Calculations on Ba4Se3O [Pm-3m] with PBEsol (remark: doubtful: the cell and its end members may not have kept one structure) yield an energy of mixing from BaO and BaSe in the Fm-3m structure of 197.2 meV/atom.